Calculations on a free-standing 2D crystal of WSeTe with HSE06 (remark: doubtful) yield an electron affinity of 3.9 eV.
With PBEsol, we obtain for a free-standing 2D crystal of copper(I) tetrathiomolybdate (Cu$_{2}$MoS$_{4}$) an electron affinity of 4.5 eV.
With HSE06@PBE, we obtain for a free-standing 2D crystal of molybdenum disulfide (MoS$_{2}$) (+2.4% biaxial strain in its plane) an electron affinity of 4.3 eV.
Calculations on a free-standing 2D crystal of ordered W$_{0.5}$Mo$_{0.5}$S$_{2}$ with HSE06@PBE yield an electron affinity of 3.6 eV.
Calculations on a free-standing 2D crystal of ordered AgGaSe$_{0.5}$S$_{0.5}$Te (on the lattice of In2Ga2SeSTe2) with PBE yield an electron affinity of 3.6 eV.
With r²SCAN, we obtain for a free-standing 2D crystal of Ga$_{3}$As$_{3}$H$_{2}$ (remark: doubtful) an electron affinity of 2.6 eV.
With HSE03, we obtain for a sheet of CaH4ZnO4 an electron affinity of 1.3 eV.
With HSE06@PBE, we obtain for a free-standing 2D crystal of HfPt$_{2}$SSe$_{5}$ (remark: doubtful) an electron affinity of 4.6 eV.
Calculations on a sheet of La2GeBr2 (+1.6% biaxial strain in its plane) with PBEsol yield an electron affinity of 4.2 eV.
With r2SCAN+D3(BJ), we obtain for a free-standing 2D crystal of O$_{3}$Br an electron affinity of 7.2 eV.
With AM05, we obtain for a 2D sheet of VReS₄ (+1% equibiaxial in-plane strain) an electron affinity of 4.6 eV.
With PBEsol, we obtain for a free-standing 2D crystal of tungsten diselenide (WSe$_{2}$) an electron affinity of 3.5 eV.
Calculations on a sheet of MoSe2 (-2% biaxial strain in its plane) with PBEsol yield an electron affinity of 3.8 eV.
With PBE, we obtain for a sheet of Hf2ZrS2Se4 (+1% biaxial strain in its plane) an electron affinity of 5.1 eV.
Calculations on a free-standing 2D crystal of MoSTe (+2% uniaxial strain along a shortest lattice vector) with PBEsol+D3(BJ) (remark: doubtful) yield an electron affinity of 4.8 eV.
With HSE06@PBE, we obtain for a free-standing 2D crystal of arsenic triselenide (As$_{2}$Se$_{3}$) an electron affinity of 3.5 eV.
With HSE06@PBE, we obtain for a free-standing 2D crystal of ordered GeTe$_{0.5}$Se$_{0.5}$ (+1% uniaxial strain along a shortest lattice vector) (remark: doubtful) an electron affinity of 3.4 eV.
With PBE, we obtain for a free-standing 2D crystal of ordered W$_{0.5}$Mo$_{0.5}$O$_{3}$ (+2% uniaxial strain in its plane, at right angles to a shortest lattice vector, other dimensions held) (remark: doubtful) an electron affinity of 7.3 eV.
Calculations on a free-standing 2D crystal of HfZrTiSe$_{6}$ with r²SCAN yield an electron affinity of 5.4 eV.
With PBEsol, we obtain for a sheet of PtSSe (remark: doubtful) an electron affinity of 4.8 eV.
Calculations on a sheet of Ti2S3Se (on the lattice of Hf2S3Se) with HSE06 (remark: doubtful: the cells may differ in a second way, such as a distortion that only some of them made, so their differences needn't come from the stated change) yield an electron affinity of 5.3 eV.
Calculations on a free-standing 2D crystal of tungsten disulfide (WS$_{2}$) (-0.8% biaxial strain in its plane) with WC yield an electron affinity of 3.7 eV.
Calculations on a free-standing 2D crystal of Cu$_{2}$WS$_{2}$Se$_{2}$ with PBE (remark: doubtful) yield an electron affinity of 4.1 eV.
With HSE06@PBE, we obtain for a free-standing 2D crystal of germanium monosulfide (GeS) (+0.5% biaxial strain in its plane) an electron affinity of 2.9 eV.
With PBE, we obtain for a free-standing 2D crystal of SnBiSbTe$_{4}$ (+1.5% biaxial strain in its plane) an electron affinity of 4.6 eV.
With PBE, we obtain for a free-standing 2D crystal of HfSn$_{3}$Se$_{6}$S$_{2}$ (-0.75% biaxial strain in its plane) an electron affinity of 5.6 eV.
Calculations on a free-standing 2D crystal of molybdenum dioxide (MoO$_{2}$) with r²SCAN yield an electron affinity of 5.9 eV.
With HSE03, we obtain for a sheet of InGaS2 (remark: doubtful) an electron affinity of 4.4 eV.
Calculations on a free-standing 2D crystal of silicon phosphide (SiP) with HSE06@PBE yield an electron affinity of 3.6 eV.
Calculations on a free-standing 2D crystal of indium monoselenide (InSe) with r²SCAN yield an electron affinity of 4.5 eV.
Calculations on a free-standing 2D crystal of MnBiSbTe$_{4}$ with WC yield an electron affinity of 4.1 eV.
With HSE06, we obtain for a sheet of MgGeI4 an electron affinity of 3.1 eV.